First-principles data

## the reaction SiH3Cl* → SiH2Cl* + H* on Si-terminated tetragonal WSi2(112) precovered with 4.8 CH3 per nm², 1.24 nm² cell
harmonic transition-state theory on RPBE//rev-vdW-DF2 results
remark: the surface itself rearranges; the layer rearranges into a higher form than its reference, and a lower one may exist
common logarithm of the rate constant of the back reaction in s⁻¹ per site, at 300 °C and unit coverages: 2.6
common logarithm of the reaction probability per surface collision from the gas phase at 300 °C, layer blocking not included: -21.4

## the reaction CH3OH* → CH2OH* + H* on Mo(110) precovered with 2.3 (EtCp) per nm², 1.75 nm² cell
harmonic transition-state theory on RPBE//rev-vdW-DF2 results
common logarithm of the rate constant of the back reaction in s⁻¹ per site, at 300 °C and unit coverages: 5.7

## reaction CN* → C* + N* on Al/Cu-terminated θ-CuAl2(101)
harmonic transition-state theory on rev-vdW-DF2 results
remark: this method missed its lab check on barriers; the surface itself rearranges; the saddle has no imaginary mode on a rigid slab
common logarithm of the rate constant of the back reaction in s⁻¹ per site, at 300 °C and unit coverages: -5.0

## reaction CoCp(CO)2* → Co(cyclo[CCHCHCHCH])(CO)2* + H* on Co(0001)
harmonic transition-state theory on optB88-vdW//rev-vdW-DF2 results
remark: the same calculation in rev-vdW-DF2 missed its lab check on barriers; a ligand is bound by another atom than usual; an adsorbate's ring lies on the surface, and has nearly left its metal; a lower path, on which other bonds change too, may exist
common logarithm of the rate constant of the back reaction in s⁻¹ per site, at 300 °C and unit coverages: 4.8

## the reaction Si3H8* → SiH3SiH2* + SiH3* on Si-terminated tetragonal MoSi2(112) precovered with 14.5 F per nm², 1.24 nm² cell
harmonic transition-state theory on optB88-vdW//rev-vdW-DF2 results
remark: the same calculation in rev-vdW-DF2 missed its lab check on clean surfaces' barriers; the surface itself rearranges; the layer rearranges into a higher form than its reference, and a lower one may exist; an adsorbed state may be short-lived; the layer has a lower arrangement that the search missed; counts from the reactant's rearranged layer; may include a further rebuilding of the surface; no saddle, and the path may rise further
common logarithm of the rate constant of the back reaction in s⁻¹ per site, at 300 °C and unit coverages: -1.1

## reaction N2* → 2 N* on Al/Cu-terminated η2-CuAl(001) (axes b < c < a)
harmonic transition-state theory on RPBE//rev-vdW-DF2 results
common logarithm of the rate constant of the back reaction in s⁻¹ per site, at 300 °C and unit coverages: -6.6
log10 of the reactive sticking coefficient at 300 °C: -22.6

## surface reaction CH4_ads → CH3_ads + H_ads on RuAl(110), Al/Ru termination
harmonic transition-state theory on RPBE//rev-vdW-DF2 results
common logarithm of the rate constant of the back reaction in s⁻¹ per site, at 300 °C and unit coverages: 8.6
log10 of the reactive sticking coefficient at 300 °C: -8.2

## Co(CH2CHCH2)(CO)3* + H* → Co(CO)3* + CH3CHCH2* on CoSi2(110) (Co/Si termination)
harmonic transition-state theory on optB88-vdW//rev-vdW-DF2 results
remark: the same calculation in rev-vdW-DF2 missed its lab check on barriers; the path may rise further; only an estimate, as no saddle converged
common logarithm of the rate constant of the back reaction in s⁻¹ per site, at 300 °C and unit coverages: -14.7

## *CH3F → *CH3 + *F over Pt(111)
harmonic transition-state theory on RPBE//rev-vdW-DF2 results
common logarithm of the rate constant of the back reaction in s⁻¹ per site, at 300 °C and unit coverages: -2.3
log10 of the reactive sticking coefficient at 300 °C: -20.8

## cleavage of one Br atom from adsorbed SiBrCl to form SiCl* and Br* on the Sc/Si termination of ScSi(010) (axes chosen so that c < a < b)
harmonic transition-state theory on RPBE//rev-vdW-DF2 results
remark: a bond is so stretched that an adsorbate may be little more than its pieces; the saddle is mainly another motion than the bond's breaking
common logarithm of the rate constant of the back reaction in s⁻¹ per site, at 300 °C and unit coverages: 1.0

## reaction IrO(EtCp)* → IrO* + (EtCp)* on Ir(100)
harmonic transition-state theory on optB88-vdW//rev-vdW-DF2 results
remark: the same calculation in rev-vdW-DF2 missed its lab check on barriers
common logarithm of the rate constant of the back reaction in s⁻¹ per site, at 300 °C and unit coverages: -1.5

## decomposition of surface-bound SiH2Cl2 to surface-bound SiH2Cl and Cl on Si-terminated NiSi2(111) bearing an Cl precoverage of 8.7 per nm², 1.15 nm² cell
harmonic transition-state theory on RPBE//rev-vdW-DF2 results
remark: the surface itself rearranges; the layer rearranges into a higher form than its reference, and a lower one may exist; the barrier may be too high, as the path starts above the reactants' lowest state
common logarithm of the rate constant of the back reaction in s⁻¹ per site, at 300 °C and unit coverages: 2.0

## CH3CH2CH3_ads → CH3CHCH3_ads + H_ads on aluminum-terminated Ni2Al3(10-11)
harmonic transition-state theory on RPBE//rev-vdW-DF2 results
common logarithm of the rate constant of the back reaction in s⁻¹ per site, at 300 °C and unit coverages: 1.0
log10 of the reactive sticking coefficient at 300 °C: -14.0

## Si3H8(ads) → SiH3SiH2SiH2(ads) + H(ads) on C54 TiSi2(111) (Si termination, CH3CH(CH3)O precoverage 4.4 nm⁻²), 1.36 nm² cell
harmonic transition-state theory on r2SCAN+rVV10//rev-vdW-DF2 results
remark: the same calculation in rev-vdW-DF2 missed its lab check on clean surfaces' barriers; the surface itself rearranges; the layer rearranges into a higher form than its reference, and a lower one may exist; the layer has a lower arrangement that the search missed; the saddle has no imaginary mode on a rigid slab; counts from the reactant's rearranged layer; the top may be too high, as its layer is in a higher form than the reactant's; the search may have missed a lower arrangement of the layer; the barrier may be too low, as DFT didn't follow the whole path
common logarithm of the rate constant of the back reaction in s⁻¹ per site, at 300 °C and unit coverages: -1.3

## loss of one H atom from adsorbed NH3 to the Rh(111) surface, leaving NH2* and H*, at a fluorine precoverage of 11.9 atoms per nm², 1.01 nm² cell
harmonic transition-state theory on RPBE//rev-vdW-DF2 results
remark: the layer rearranges into a higher form than its reference, and a lower one may exist
common logarithm of the rate constant of the back reaction in s⁻¹ per site, at 300 °C and unit coverages: 10.1

## the reaction TiCp2* → Ti(cyclo[CCHCHCHCH])(Cp)* + H* on Si-terminated TiSi(210) (axes b < c < a)
harmonic transition-state theory on optB88-vdW//rev-vdW-DF2 results
remark: the same calculation in rev-vdW-DF2 missed its lab check on barriers; an adsorbate's ring lies on the surface, and has nearly left its metal
common logarithm of the rate constant of the back reaction in s⁻¹ per site, at 300 °C and unit coverages: 6.5

## *RuCl2(CO)3 → *RuCl(CO)3 + *Cl over Ru(0001)
harmonic transition-state theory on optB88-vdW//rev-vdW-DF2 results
remark: the same calculation in rev-vdW-DF2 missed its lab check on barriers; a ligand is bound by another atom than usual; it probably has a faster way to split; further bonds break past the saddle
common logarithm of the rate constant of the back reaction in s⁻¹ per site, at 300 °C and unit coverages: 6.5

## H* + MoO(OH)Cl2* → H2O* + MoOCl2* on Si-terminated Mo5Si3(110)
harmonic transition-state theory on optB88-vdW//rev-vdW-DF2 results
remark: the same calculation in rev-vdW-DF2 missed its lab check on barriers; close to its periodic image, so may depend on the cell's size; the barrier may be far too high, as the path may not begin at the reactant's lowest pose; only an estimate, as no saddle converged
common logarithm of the rate constant of the back reaction in s⁻¹ per site, at 300 °C and unit coverages: 5.1

## reaction Cu(CF3C(O)CC(CF3)O)(cod)* → Cu(cod)* + CF3C(O)CC(CF3)O* on Cu(111), cod: 1,5-cyclooctadiene
harmonic transition-state theory on rev-vdW-DF2 results
remark: this method missed its lab check on barriers; a lower minimum than the products' lies just after the saddle; no saddle, as the path falls straight to the products
common logarithm of the rate constant of the back reaction in s⁻¹ per site, at 300 °C and unit coverages: 11.9

## elementary step Mo(NH3)(PF3)2* → Mo(PF3)2* + NH3* on the Mo/N termination of β-Mo2N(001)
harmonic transition-state theory on r2SCAN+rVV10//rev-vdW-DF2 results
remark: the same calculation in rev-vdW-DF2 missed its lab check on barriers; the program warned about an electronic state
common logarithm of the rate constant of the back reaction in s⁻¹ per site, at 300 °C and unit coverages: 5.1

## step SiH2Cl2* → SiHCl2* + H* on Cp-precovered NiSi(111) (Ni/Si termination, 1.9 Cp nm⁻²), 1.54 nm² cell
harmonic transition-state theory on RPBE//rev-vdW-DF2 results
remark: getting through the layer probably has a higher barrier; no saddle, as the path falls straight to the products
common logarithm of the rate constant of the back reaction in s⁻¹ per site, at 300 °C and unit coverages: 0.5
common logarithm of the reaction probability per surface collision from the gas phase at 300 °C, layer blocking not included: -6.7

## reaction H2* → 2 H* on Si-terminated IrSi(011) (axes b < a < c) precovered with 15.3 Si per nm², 1.57 nm² cell
harmonic transition-state theory on RPBE//rev-vdW-DF2 results
remark: the surface itself rearranges; the layer is metastable
common logarithm of the rate constant of the back reaction in s⁻¹ per site, at 300 °C and unit coverages: -4.1

## reaction Al(Me-amd)Cl* → AlCl* + Me-amd* on Al-terminated NiAl(100), Me-amd: N,N'-dimethylacetamidinate
harmonic transition-state theory on optB88-vdW//rev-vdW-DF2 results
remark: the same calculation in rev-vdW-DF2 missed its lab check on barriers; a lower minimum than the products' lies just after the saddle
common logarithm of the rate constant of the back reaction in s⁻¹ per site, at 300 °C and unit coverages: 5.8

## reaction Al(MeCp)I* → Al(MeCp)* + I* on Al-terminated D023-ZrAl3(110)
harmonic transition-state theory on optB88-vdW//rev-vdW-DF2 results
remark: the same calculation in rev-vdW-DF2 missed its lab check on barriers; no saddle was found on the path
common logarithm of the rate constant of the back reaction in s⁻¹ per site, at 300 °C and unit coverages: 12.0